Computed values

LDA gives Ge1 Mg4 O12 Si1 Ti2 (R3) a hole mass (harmonic mean over directions) of 1.627 m_e. PBE predicts that GaAlPSb (R3m) (remark: doubtful: the gap is so narrow that the bands may be inverted) has a hole mass (harmonic mean over directions) of 0.132 m_e. LDA predicts that the zinc tin oxide ZnSnO2 (Cm) has a hole mass (harmonic mean over directions) of 0.346 m_e. PBE gives ordered Mg0.6Zn0.4O (C2/m) (remark: doubtful) a hole mass (harmonic mean over directions) of 1.532 m_e. PBE predicts that the calcium magnesium rubidium fluoride CaMgRb2F6 (Fm-3m) (remark: doubtful) has a hole mass (harmonic mean over directions) of 3.405 m_e. rev-vdW-DF2 predicts that a two-dimensional crystal of ordered W0.5Mo0.5O3 (Pmc2_1) (1-layer slab) has a hole mass (harmonic mean over directions) of 1.206 m_e. LDA predicts that the scandium zinc aluminum oxide ScZnAlO4 (Imma) (remark: doubtful) has a hole mass (harmonic mean over directions) of 0.932 m_e. PBE predicts that ordered Sc0.5In0.5N (P4/mmm) (remark: doubtful) has a hole mass (harmonic mean over directions) of 0.532 m_e. PBEsol+D3 gives SbI3Cl3F5 (P1) (remark: doubtful) a hole mass (harmonic mean over directions) of 5.342 m_e. PBE gives Cs2 H1 I1 (P4/mbm) a hole mass (harmonic mean over directions) of 3.519 m_e, a shear modulus (Hill average) of 4.45 GPa, a Young's modulus (Hill average) of 11.36 GPa, an elastic constant C11 of 16.28 GPa, an elastic constant C12 of 4.24 GPa and an elastic constant C13 of 2.92 GPa. PBEsol predicts that ordered TlCl0.5Br0.5 (R-3m) (remark: doubtful) has a hole mass (harmonic mean over directions) of 0.362 m_e. LDA gives Al2InGaO6 (R3) (remark: doubtful) a hole mass (harmonic mean over directions) of 1.694 m_e.